Compound & Symmetry & Case & Method & Remark & Result \\
\hline
CoPd & - & (10-10)-cut slab, roughly 9 Å in thickness, corresponding to a {211} face of the cubic parent & HSE06 hybrid DFT & - & density of states within about 0.2 eV of the Fermi level 0.361 states/eV per atom; spin polarisation near the Fermi level -39.58 %; largest spin moment on one atom 2.277 μB \\
chalcopyrite CdSiAs$_{2}$ & I-42d, tetragonal & Se$_{Cd}$, site fraction 1/10 & DFT (PBEsol) & - & substitution energy 1.61 eV \\
Mn8LiCo15Si8 & F-43m & - & r2SCAN meta-GGA & - & lattice constant a 11.17 Å \\
K$_{2}$CdGeSe$_{4}$ & I-42m, tetragonal & - & PET-OMat-S (machine-learned potential) & - & bulk modulus 20 GPa \\
ScGe$_{2}$TaO$_{8}$ & I-4, tetragonal & Nb$_{Ta}$, site fraction 1/4 & r2SCAN+rVV10 & doubtful: it includes the strain energy of another functional's geometry & substitution energy 0.77 eV \\
ThBrCl & P21/m & - & r2SCAN-L & doubtful & density of states within about 0.2 eV of the Fermi level 0.472 states/eV per atom \\
Mg$_{2}$Al$_{2}$S$_{2}$Se$_{3}$ & P-3m1, trigonal & - & PET-OMat-S+D3(BJ) (machine-learned potential) & - & lowest optical phonon at the zone centre (negative if imaginary) 38.99 cm⁻¹ \\
CaPd2Sb & Pnma & Ba substituting for Ca, 1 in 8 & HSE06 hybrid DFT & - & substitution energy 0.22 eV \\
Rb2LiVS4 & Fddd & (010) surface, 13.0 Å film & HSE06 hybrid DFT & - & computed smallest direct gap 2.292 eV \\
Nb$_{6}$FeAs$_{2}$ & P-62m, hexagonal & (10-10) surface plane, 12.2 Å thick film & HSE06 hybrid DFT & - & computed band gap 0.00 eV \\
Hf$_{3}$Cu$_{4}$Si$_{4}$ & C2/m, monoclinic & In$_{Si}$ (3-fold site), site fraction 1/12 & r2SCAN+D3(BJ)+SOC & doubtful: it includes the strain energy of another functional's geometry & substitution energy 1.70 eV \\
ordered In$_{0.5}$Al$_{0.5}$N & Pna2$_{1}$, orthorhombic & (010) surface plane, 16.6 Å thick film & DFT (PBEsol) & - & ionization energy 5.66 eV \\
Ti5Si & Cmmm & (100) surface, 7.8 Å film & r2SCAN meta-GGA & - & mean distance to the nearest neighbour 2.665 Å; distance between the film's outermost nuclei 5.843 Å; shortest distance between two atoms 2.611 Å \\
YCoGe & P4/nmm, tetragonal & neutral V$_{Ge}$, 24-site supercell, all Δμ = 0 relative to the elemental phases & r2SCAN meta-GGA & - & formation energy 3.39 eV \\
Ca$_{2}$ZrO$_{4}$ & Pbam, orthorhombic & (010) surface plane, 19.6 Å thick film & DFT (PBEsol) & - & surface energy 1.16 J/m2 \\
BaAgCuSb$_{2}$ & P4/nmm, tetragonal & (100) surface plane, 9.4 Å thick film & HSE06 hybrid DFT & - & computed band gap 0.00 eV \\